First-principles data

We ran r2SCAN+rVV10//rev-vdW-DF2 on the reaction HCOOH* → HCO* + OH* on Ru(0001) precovered with 2.0 CH2CHCHCH2 per nm² (1.02 nm² cell) (remark: the same calculation in rev-vdW-DF2 missed its lab check on clean surfaces' barriers; an adsorbed state may be short-lived) and found that its transition-state energy relative to the separately adsorbed products is 0.90 eV.
We ran optB86b-vdW on r2SCAN geometries on vacancy-assisted antimony migration in TiAl3 in I4/mmm, No. 139 (substituting for Al, as a complex with a vacant Al site) (remark: not checked against measurements; an upper bound; activation energies built on it missed their lab check) and found that its activation energy for migration within the (001) plane is 0.86 eV, its upper bound on the migration barrier for three-dimensional diffusion is 1.59 eV and its peak energy of the highest impurity–vacancy exchange step, measured from the most strongly bound impurity–vacancy pair is 0.75 eV.
We ran r2SCAN+rVV10 on Pca2₁ Hf0.5Zr0.5O2:N (3.12% anion-site substitution, 1.56% of O sites vacant for charge compensation) ((111) film, 0% biaxial strain, Hf16Zr16O61N2 SQS cell, homogeneous polarization switching via Pbcm with O crossing the cation planes) (remark: this method missed its lab check; real films switch at far lower fields) and found that its intrinsic coercive field from max. dE/dP along the path, forward switching is 18.2 MV/cm and its intrinsic coercive field from the maximum slope of the switching path, backward is 17.1 MV/cm.
When the reaction Zn-O + H2 → Zn-H + H-O of one molecule with one Zn-O bond in a-ZnSnO3 (lowest among the bonds of this kind examined) is calculated with r2SCAN+rVV10 (remark: barely checked against measurements; a learned potential made the glass; probably about 0.2 eV too low, to judge by coupled cluster on molecules; the search is unsure in glasses with a metal; reducing the cations instead may be far more favourable; the molecule may have easier ways to react; includes a lasting rearrangement of the glass), the energy of the activated complex relative to the free gas and the bare glass is 0.76 eV.
We ran r2SCAN+rVV10 on the reaction O-H* + In(NMe2)3 → O-In(NMe2)2* + HNMe2 (first ligand exchange) on amorphous InGaZnO4 with 6.9 OH per nm² (1.16 nm² cell) (remark: one patch of a glass that a learned potential made; charges from the smooth valence density) and found that its transition-state Bader charge of the reacting hydrogen atom is 0.60 e, its transition-state Bader charge of the reacting indium atom is 1.67 e and its transition-state Bader charge of the reacting nitrogen atom is -1.20 e.
When an O atom (bonded to 3 Ga and 1 Zn; to 2 Ga and 1 Zn without the defect; 2.42 Å from the defect) at an O vacancy holding one H (charge -1; as H on metal; the missing O was bonded to 2 Ga and 1 Zn; nearest metals Ga at 1.6 Å, Ga at 1.6 Å, Zn at 2.3 Å, Ga at 2.9 Å and Ga at 3.1 Å) in a-Ga-Zn-O (cation ratio Ga:Zn = 5:1) is calculated with LAK on r2SCAN geometries (remark: such values missed their lab check; a learned potential made the glass; metals trap two of the electrons), the ¹⁷O quadrupolar coupling constant C_Q is 3.62 MHz.
We ran r2SCAN+rVV10 on the reaction H(g) → H(surface) on reconstructed, initially clean β-Si3N4(0001) surface with 5.3 adsorbed H atoms per nm² (in-plane supercell area: 1.50 nm2) (remark: not checked against measurements; a rebuilt layer, which a real surface needn't reach; its edge-sharing tetrahedra may be unusually reactive) and found that its cumulative average reaction energy up to this coverage, starting from zero is -3.65 eV.
We ran ωB97M-V/SMD//B3LYP-D4 on the aqueous cleavage of the Si-O bond of Si-OH at a corner of the cage Si4O6, whose other corners bear H (a cluster model of SiO2) by acid hydrolysis with H3O⁺ (3 extra explicit H2O, [etchant] = 1 M, associative pathway) (remark: this method missed its lab check; probably too high, as the hydronium must stay beside the bond) and found that its third-intermediate (adduct) electronic energy relative to the reactants at infinite separation is -9.5 kJ mol⁻¹, its ΔEel(separated reactants → TS4, Si–O scission) is -3.7 kJ mol⁻¹ and its electronic energy of the post-reaction complex with respect to the separated reactants is -33.4 kJ mol⁻¹.
We ran LDA on polar orthorhombic (Pca21) ZrO2 with Mg on 3.12% of the cation sites and Mo on 3.12% of the cation sites (stress-free, one quasi-random Zr30MgMoO64 cell, uniform polarization reversal with the polar and spacer layers swapping roles) (remark: not checked against measurements) and found that its energy offset of the reversed-polarization state from the starting state, without dopant migration is -1.0 meV per formula unit and its half the switched polarization along c is 55.8 μC/cm².
When the reaction H2* → 2 H* on Al/Ni-terminated NiAl(110) precovered with 4.3 N(CH3)2 per nm² (0.94 nm² cell) is calculated with rev-vdW-DF2 (remark: this method missed its lab check on clean surfaces' barriers; the barrier may be far too high, as the path may not begin at the reactant's lowest pose; any barrier to entering the layer is left out), the transition-state energy relative to the gas-phase reactant is 0.23 eV.
When Al on Zn's site in zinc-blende ZnSe in F-43m (in its lowest form at each charge) is calculated with r2SCAN (remark: not checked against measurements), the elastic dipole P at charge +1, Fermi level at the valence band maximum, with Pij = P δij (positive for expansion of the host) is 1.7 eV.
We ran RPBE//rev-vdW-DF2 on adsorbed CHCHC on Al-terminated Ni2Al3(10-11) (remark: the same calculation in rev-vdW-DF2 missed its lab check) and found that its E_f (vs. CH4(g), H2(g)) is 3.87 eV.
We ran HSE06 on an As atom (bonded to 1 As at 2.44 Å, 1 Al at 2.46 Å, 1 Ga at 2.60 Å and 1 In at 2.70 Å; 4.3 Å from the defect's centre; 1.2 Å into the In0.5Ga0.5As from the interface) at a regular As-As bond with added 2 H (charge +2; 1.1 Å into the In0.5Ga0.5As from the interface) in a stack of Al2O3 on As-terminated In0.5Ga0.5As(001) (remark: one small model of the interface; the alloy is an ordered stand-in; atoms move off their sites) and found that its ground-state As partial charge from intrinsic atomic orbitals is -0.14 e.
We ran rev-vdW-DF2 on an ordered monolayer of the carboxylic acid C19H38O2 (R-COOH → RCOO* + H*, R = octadecyl, H* on a surface anion) on bare GaN(10-10) (2.43 molecules per nm², 2 per cell) (remark: not checked against measurements) and found that its reaction energy per molecule relative to the uncoated surface and gas-phase molecules (negative = favorable) is -4.73 eV and its reaction energy per unit area relative to the uncoated surface and gas-phase molecules (negative = favorable) is -11.5 eV/nm².
When vacancy-assisted scandium migration in WC in P-6m2, No. 187 (W-site species + V_W pair, chemical-potential range cut off by elemental precipitation or spontaneous vacancies, stability against other compounds not imposed) is calculated with PBEsol on r2SCAN geometries (remark: the same calculation in r2SCAN missed its lab check; may not be converged with the cell's size; diffusion in real samples may be far faster), the activation energy of diffusion with equilibrium vacancies, W-rich is 10.05 eV and the activation energy of diffusion with equilibrium vacancies, C-rich is 9.55 eV.
We ran r2SCAN on a zinc interstitial (Zn(i)) in Nb in Im-3m, No. 229 and found that its q_Bader(Zn) is -0.98 e, its Zn site moment, m(Zn) is 0 μB, its relaxation volume is 21.6 Å3 and its closest Zn-Nb contact is 2.35 Å.
When ferromagnetic Co(0001) with one Co atom at a depth of 4.0 Å replaced by Ta is calculated with rev-vdW-DF2, the signed vertical distance of Ta above the clean slab's top atoms is -3.94 Å, the Ta displacement from the ideal lattice site is 0.03 Å, the Ta–Co nearest-neighbour distance is 2.52 Å, the Bader net atomic charge Q(Ta) is 1.07 e, the magnetic moment change of the slab is -5.1 μB and the largest host-lattice atomic displacement u_max is 0.11 Å.
When the band of the bend of OH bonded to Si (mixed with the motion of the slab's own bonds; the 3rd highest in wavenumber of 3 such; one mode per cell) at the reacting site before the step O-H* + SiMe3(OEt) → O-SiMe2(OEt)* + CH4 on amorphous SiO2 with 4.1 OH per nm² (1.5 nm² cell) is calculated with PBEsol (remark: not checked against measurements; one small patch, and a learned potential made the glass; less sure, as it couples to atoms that were held; rough, from few k-points), the IR intensity per cell summed over both in-plane directions is 360 km/mol.
We ran RPBE//rev-vdW-DF2 on the reaction Rh(CH2CHCHCH2)(Cp)* → Rh(cyclo[CCHCHCHCH])(CH2CHCHCH2)* + H* on Rh(111) precovered with 10.2 O per nm² (periodic surface cell of 1.57 square nanometres) (remark: an adsorbate's ring lies on the surface, and has nearly left its metal; only an estimate, as no saddle converged; the reactant is unbound in this method, so this means little) and found that its activation barrier relative to the adsorbed reactant is 0.81 eV.
When a free-standing (101) film of 8 cation layers cut from polar orthorhombic (Pca21) HfO2 (polar axis c, with 3 HCl taken up on each face per 36 Å² cell) is calculated with one-shot HSE06 on r2SCAN+rVV10 orbitals and geometries (remark: not checked against measurements; includes the effect of the field from its faces' net charge; the bare film is only metastable; it may have no barrier to the lower form; only metastable), the E_ads per HCl on the clean slab (negative if exothermic) is -1.293 eV.
When a rhodium interstitial (Rh(i)) in sapphire (Al2O3) (charge 0, spin 1/2, about C1 symmetry, nucleus: O with 4 Al at 1.89 to 2.01 Å and 1 Rh at 2.41 Å, 2.41 Å from the atom with the most spin) is calculated with PBEsol on HSE06 geometries, the ¹⁷O Fermi contact term is -43.4 MHz, the electron–nuclear dipolar coupling constant T for ¹⁷O (A∥ = A_iso + 2T) is -8.15 MHz and the net unpaired spin inside the atomic Voronoi polyhedron is 0.054 electrons.
We ran DD-RSH-CAM on substitutional yttrium on the gallium site (Y(Ga)) in Ga7AlAs8 in F-43m, No. 216 (ordered-alloy host, Wyckoff position 24g, coordinated by 4 As atoms (mean bond length 2.46 Å)) and found that its stable dopant charge state q (the only one) is 0.00 e.
When initially bare GaAs(110), after adsorbing 0.7 HBr per nm² (1.35 nm² cell) is calculated with HSE06//r2SCAN+rVV10 (remark: r2SCAN+rVV10 missed its lab check on level shifts), the valence-band maximum (VBM) of the upper half-slab on the absolute vacuum scale is -5.59 eV and the LUMO level of the upper half of the slab relative to vacuum is -4.11 eV.
We ran HSE06 on r2SCAN geometries on GaAlAs2:Cd (P-4m2, 12.5% of Al sites, [Cd] = 1.4×10²¹ cm⁻³) (periodically doped ordered alloy, neutral impurities, r2SCAN cell parameters from before doping, excluding SOC) (remark: this method missed its lab check) and found that its blue shift of the absorption edge is 0.175 eV.